{"formula": "amorphous InGaZnO4 quenched at 3 K/ps", "case": "O atom (bonded to 3 Ga; 3.03 Å from the defect) at an O vacancy (charge 0; the missing O was bonded to 1 In, 1 Ga and 2 Zn; nearest metals Zn at 1.7 Å, Ga at 1.8 Å, Zn at 2.3 Å, In at 2.4 Å and Zn at 2.9 Å)", "xc": "DFT (r2SCAN)", "remark": "not checked against measurements; a learned potential made the glass; with the core hole its sign may differ", "initial-state O 1s core-level shift (CLS) from the mean O binding energy in the defect-free film [eV]": -0.19, "O 1s binding energy shift without final-state effects, relative to the same atom in the absence of the defect [eV]": 0.00}
{"formula": "a-InGaO (In:Ga = 1:5)", "case": "O atom (bonded to 3 Ga; 2.56 Å from the defect) at an O vacancy holding two H (charge 0; as two H on metals; the missing O was bonded to 1 In and 3 Ga; nearest metals Ga at 2.1 Å, Ga at 2.1 Å, In at 2.3 Å, Ga at 2.8 Å and In at 3.5 Å)", "xc": "DFT (r2SCAN)", "remark": "not checked against measurements; a learned potential made the glass; with the core hole its sign may differ", "initial-state O 1s core-level shift (CLS) from the mean O binding energy in the defect-free film [eV]": 0.16, "O 1s binding energy shift without final-state effects, relative to the same atom in the absence of the defect [eV]": -0.18}
{"formula": "a-InGaO (In:Ga = 3:1)", "case": "O atom (bonded to 4 In; 3.35 Å from the defect) at an O vacancy (charge +2; the missing O was bonded to 3 In and 1 Ga; nearest metals In at 2.2 Å, Ga at 2.3 Å, In at 2.3 Å, In at 2.8 Å and Ga at 3.1 Å)", "xc": "DFT (r2SCAN)", "remark": "not checked against measurements; a learned potential made the glass; without the cell's charged background, about 0.2 eV higher per unit of positive charge; with the core hole its sign may differ", "initial-state O 1s core-level shift (CLS) from the mean O binding energy in the defect-free film [eV]": 0.10, "O 1s binding energy shift without final-state effects, relative to the same atom in the absence of the defect [eV]": 0.00}
{"formula": "amorphous InGaZnO_x (In/Ga/Zn molar ratio 1/3/2)", "case": "O atom (bonded to 1 In, 1 Ga and 1 Zn; 2.87 Å from the defect) at interstitial H (charge -1; as a hydroxyl; nearest metals Ga at 2.4 Å, Zn at 2.6 Å, In at 2.9 Å, Zn at 3.0 Å and Zn at 3.0 Å)", "xc": "DFT (r2SCAN)", "remark": "not checked against measurements; a learned potential made the glass; metals trap two of the electrons, and in HSE06 such forms are almost never as stable as charge +1; includes a lasting rearrangement of the glass; without the cell's charged background, about 0.2 eV higher per unit of positive charge; with the core hole its sign may differ", "initial-state O 1s core-level shift (CLS) from the mean O binding energy in the defect-free film [eV]": 0.12, "O 1s binding energy shift without final-state effects, relative to the same atom in the absence of the defect [eV]": 0.18}
{"formula": "amorphous InGaZnO_x (In/Ga/Zn molar ratio 1/2/1)", "case": "O atom (bonded to 2 Ga and 1 Zn; 2.87 Å from the defect) at an O vacancy holding one H (charge -1; as H on metal; the missing O was bonded to 1 In, 2 Ga and 1 Zn; nearest metals Zn at 1.8 Å, In at 2.2 Å, Ga at 2.4 Å, Ga at 3.1 Å and Zn at 3.4 Å)", "xc": "DFT (r2SCAN)", "remark": "not checked against measurements; a learned potential made the glass; it may ionize in a larger cell; metals trap two of the electrons, and in HSE06 such forms are almost never as stable as charge +1; without the cell's charged background, about 0.2 eV higher per unit of positive charge; with the core hole its sign may differ", "initial-state O 1s core-level shift (CLS) from the mean O binding energy in the defect-free film [eV]": 0.26, "O 1s binding energy shift without final-state effects, relative to the same atom in the absence of the defect [eV]": 0.17}
{"formula": "amorphous In-Ga-Zn oxide (In:Ga:Zn = 1:4:1)", "case": "O atom (bonded to 1 In and 2 Ga; 3.56 Å from the defect) at interstitial H (charge -1; as H on metal; nearest metals Ga at 1.6 Å, Ga at 2.9 Å, Ga at 3.1 Å, In at 3.2 Å and In at 3.2 Å)", "xc": "DFT (r2SCAN)", "remark": "not checked against measurements; a learned potential made the glass; usually not the lowest form at this charge; includes a lasting rearrangement of the glass; without the cell's charged background, about 0.2 eV higher per unit of positive charge; with the core hole its sign may differ", "initial-state O 1s core-level shift (CLS) from the mean O binding energy in the defect-free film [eV]": -0.15, "O 1s binding energy shift without final-state effects, relative to the same atom in the absence of the defect [eV]": -0.18}
{"formula": "amorphous In-Zn oxide (In:Zn = 1:3)", "case": "O atom (bonded to 3 Zn; to 5 Zn without the defect; 2.96 Å from the defect) at interstitial H (charge +1; as a hydroxyl; nearest metals Zn at 2.4 Å, Zn at 2.5 Å, Zn at 2.6 Å, In at 2.7 Å and Zn at 2.8 Å)", "xc": "DFT (r2SCAN)", "remark": "not checked against measurements; a learned potential made the glass; includes a lasting rearrangement of the glass; without the cell's charged background, about 0.2 eV higher per unit of positive charge; with the core hole its sign may differ", "initial-state O 1s core-level shift (CLS) from the mean O binding energy in the defect-free film [eV]": -0.66, "O 1s binding energy shift without final-state effects, relative to the same atom in the absence of the defect [eV]": -0.78}
{"formula": "In2O3 (amorphous)", "case": "O atom (bonded to 4 In; 3.79 Å from the defect) at an O vacancy holding one H (charge +1; as H on metal; the missing O was bonded to 4 In; nearest metals In at 1.8 Å, In at 2.6 Å, In at 2.6 Å, In at 3.6 Å and In at 3.6 Å)", "xc": "DFT (r2SCAN)", "remark": "not checked against measurements; a learned potential made the glass; includes a lasting rearrangement of the glass; without the cell's charged background, about 0.2 eV higher per unit of positive charge; with the core hole its sign may differ", "initial-state O 1s core-level shift (CLS) from the mean O binding energy in the defect-free film [eV]": 0.05, "O 1s binding energy shift without final-state effects, relative to the same atom in the absence of the defect [eV]": -0.02}
{"formula": "a-GaZnO (Ga:Zn = 1:1)", "case": "O atom (bonded to 2 Ga and 1 Zn; 2.13 Å from the defect) at an O vacancy holding two H (charge +2; as one H on metal and a hydroxyl; the missing O was bonded to 2 Ga and 2 Zn; nearest metals Ga at 1.8 Å, Zn at 2.6 Å, Zn at 2.9 Å, Ga at 3.0 Å and Zn at 3.1 Å)", "xc": "DFT (r2SCAN)", "remark": "not checked against measurements; a learned potential made the glass; without the cell's charged background, about 0.2 eV higher per unit of positive charge; with the core hole its sign may differ", "initial-state O 1s core-level shift (CLS) from the mean O binding energy in the defect-free film [eV]": 0.08, "O 1s binding energy shift without final-state effects, relative to the same atom in the absence of the defect [eV]": 0.06}
{"formula": "amorphous InGaZnO_x (In/Ga/Zn molar ratio 2/2/1)", "case": "O atom (neighbours Ga at 1.84 Å (which has 4 O), Ga at 1.88 Å (4 O), In at 2.14 Å (6 O)), defect-free, quenched sample 8", "xc": "DFT (r2SCAN)", "remark": "not checked against measurements; a learned potential made the glass", "initial-state O 1s core-level shift (CLS) from the mean O binding energy in the defect-free film [eV]": 0.72}
{"formula": "a-InGaO (In:Ga = 1:2)", "case": "O atom (bonded to 1 In and 2 Ga; 3.67 Å from the defect) at interstitial H (charge -1; as a hydroxyl; nearest metals Ga at 2.5 Å, In at 2.6 Å, Ga at 2.7 Å, In at 2.7 Å and In at 3.5 Å)", "xc": "DFT (r2SCAN)", "remark": "not checked against measurements; a learned potential made the glass; metals trap two of the electrons, and in HSE06 such forms are almost never as stable as charge +1; includes a lasting rearrangement of the glass; without the cell's charged background, about 0.2 eV higher per unit of positive charge; with the core hole its sign may differ", "initial-state O 1s core-level shift (CLS) from the mean O binding energy in the defect-free film [eV]": 0.19, "O 1s binding energy shift without final-state effects, relative to the same atom in the absence of the defect [eV]": 0.20}
{"formula": "amorphous InGaZnO_x (In/Ga/Zn molar ratio 2/1/1)", "case": "O atom (bonded to 3 In and 1 Zn; 3.63 Å from the defect) at an O vacancy (charge 0; the missing O was bonded to 4 In; nearest metals In at 1.7 Å, In at 1.9 Å, In at 2.4 Å, In at 2.7 Å and In at 3.6 Å)", "xc": "DFT (r2SCAN)", "remark": "not checked against measurements; a learned potential made the glass; with the core hole its sign may differ", "initial-state O 1s core-level shift (CLS) from the mean O binding energy in the defect-free film [eV]": 0.07, "O 1s binding energy shift without final-state effects, relative to the same atom in the absence of the defect [eV]": 0.24}